Computed values

HSE06 ΔSCF on r2SCAN geometries gives the Sb-As pair (Sb_Si–As_Si) in diamond cubic silicon in No. 227 (charge 0, atom: Sb with 3 Si at 2.56 to 2.57 Å and 1 As at 3.26 Å, part of the defect) (remark: such values missed their lab check, which had only other elements; one k-point can split like atoms by about 0.3 eV) a core-level Sb 3d binding-energy shift (relative to Sb on Si's site at charge +1) of -1.16 eV.
HSE06 ΔSCF on r2SCAN geometries predicts that the Sb-Ga pair (Sb_Sn–Ga_Sn) in tetragonal rutile tin dioxide (charge 0, atom: Sb with 6 O at 1.98 to 2.03 Å, part of the defect) (remark: such values missed their lab check, which had only other elements) has a core-level Sb 3d binding-energy shift (relative to Sb on Sn's site at charge +1) of -0.47 eV.
r2SCAN ΔSCF gives Sb replacing N (Sb_N) in wurtzite gallium nitride in No. 186 (charge 0, atom: Sb with 4 Ga at 2.37 to 2.38 Å, part of the defect) (remark: such values missed their lab check, which had only other elements) a core-level Sb 3d binding-energy shift (relative to Sb on Ga's site at charge +2) of -4.64 eV, an initial-state part of the Sb 3d shift (relative to Sb on Ga's site at charge +2) of -4.30 eV and a final-state (screening) part of the Sb 3d shift (relative to Sb on Ga's site at charge +2) of -0.34 eV.